Simulation summary

## orthorhombic (Pca2_1) HfO₂(001) ferroelectric capacitor with Ti-terminated TiN(111) electrodes at zero bias, 8 cation planes thick, rock-salt TiN strained to fit the film, abrupt single-domain model, polarization counted from cubic fluorite, with 1/2 O added and 1/2 H added for each outermost cation at its top interface, polarized away from the top interface, at the interface that the polarization points away from
r2SCAN+rVV10 results
remark: not checked against measurements
H(film)–Ti(electrode) contacts per unit interface area: 6.4 per nm²
minimum d(H–Ti) across the interface (film H, electrode Ti): 1.85 Å
average length of interfacial contacts between H atoms of the film and Ti atoms of the electrode: 1.89 Å
O(film)–Ti(electrode) contacts per unit interface area: 34.4 per nm²
minimum d(O–Ti) across the interface (film O, electrode Ti): 2.03 Å
average length of interfacial contacts between O atoms of the film and Ti atoms of the electrode: 2.17 Å

## hydroxyl-terminated hexagonal La₂O₃(0001) with a surface OH density of 10.0 nm⁻², reaction OH* + H2S → SH* + H2O (surface group's replacement), surface supercell of 1.20 nm²
rev-vdW-DF2//r2SCAN+rVV10 results
remark: not checked against measurements
binding energy before reaction (negative if bound): -0.40 eV

## amorphous indium zinc oxide with an atomic In:Zn ratio of 5:1, In atom (neighbours O at 2.02, 2.14, 2.21, 2.22, 2.37 and 2.51 Å; nearest metal In at 3.25 Å; 4.41 Å from the defect) at an O vacancy with one H 2.5 Å away (charge 0; as H on metal; the missing O was bonded to 3 In and 1 Zn; the metals nearest to the vacant site are In at 2.0 Å, In at 2.4 Å, In at 2.5 Å, In at 2.5 Å and Zn at 3.7 Å)
r2SCAN meta-GGA results
remark: a learned potential made the glass; it may ionize in a larger cell; this form is never the stable one in HSE06
s-projected atomic spin population (PAW sphere): 0.002 electrons
p-orbital spin population in the atom's PAW sphere: 0.001 electrons
local d spin magnetization in the PAW sphere: 0.001 electrons

## amorphous In-Ga oxide (In:Ga = 1:1), O atom (bonded to 1 In and 2 Ga at 1.85 to 2.11 Å), defect-free, quenched sample 7
r2SCAN with semicore states results
remark: such values missed their lab check; a learned potential made the glass
¹⁷O QCC (C_Q): 6.16 MHz

## reaction Ni(acac)* + H* → Ni* + Hacac* on Al-terminated Ni2Al3(10-11), Hacac: acetylacetone (enol), acac: acetylacetonate
optB88-vdW//rev-vdW-DF2 results
remark: this method puts whole depositions too far uphill
reaction energy with each species adsorbed separately: 0.82 eV

## acetic acid adsorbed on zinc-blende ZnS(110), with one H2S for each top Zn, a third of them split into SH and H, undissociated, 0.82 molecules/nm²
rev-vdW-DF2//r2SCAN+rVV10 results
remark: not checked against measurements
adsorption energy (negative if bound): -0.62 eV

## 2H-moly disulfide, H interstitial defect next to S-site Cl (Hᵢ–Cl_S), 2H polytype, at the measured lattice, charge -1, Cs symmetry, local vibrational mode: the highest of 4, mainly a stretch of Mo-H
r2SCAN meta-GGA results
fraction of the mode's kinetic energy localized on the defect's H atom: 0.99
tilt of the defect H atom's oscillation direction away from the c-axis: 71 °

## amorphous gallium zinc oxide with an atomic Ga:Zn ratio of 5:1, Ga atom (bonded to 6 O at 1.92 to 2.01 Å), pristine, quenched model 4
r2SCAN with semicore states results
remark: such values missed their lab check; a learned potential made the glass
⁷¹Ga quadrupole coupling constant (C_Q): -2.8 MHz

## SiO2 on Si(001), Si dangling bond (backed by three Si, a centre of the Pb family) near the interface, 0.9 Å into the Si from interface 1, total charge 0, reaction: Si-F + H2O → Si-OH + HF
r2SCAN meta-GGA results
remark: one path at one site in one model; not checked against measurements
saddle-point energy measured from the neutral passivated site and a gas-phase H₂O molecule at infinite separation: 1.09 eV

## o-ZrO₂ (Pca2_1) anion-doped with S on 1.56% of the anion sublattice, no applied stress or strain, modeled with a Zr₃₂O₆₃S cell
DFT-LDA results
remark: not checked against measurements
theoretical electronic band gap (counting any defect levels): 3.06 eV

## germanium-I, substitutional N atom next to a substitutional In atom (N_Ge–In_Ge), at the measured lattice, charge -1, spin 1/2, about C3v symmetry, nucleus: Ge with 4 Ge at 2.45 to 2.47 Å, 6.36 Å from the atom with the most spin, mean of 6 alike
r2SCAN on HSE06 geometries results
remark: the cell is far too small for this state; sensitive to the k-mesh; the isotropic part lacks core polarization
⁷³Ge isotropic HF parameter a: -17.7 MHz
anisotropic ⁷³Ge hyperfine coupling constant b (A∥ = a + 2b): -0.45 MHz

## reaction Pt(CH3)3(Cp)* + H* → Pt(CH3)3* + CpH* on Pt(111)
rev-vdW-DF2 results
remark: this method missed its lab check; only an estimate, as no saddle converged
activation energy E_a (reference: reactants adsorbed separately): 0.67 eV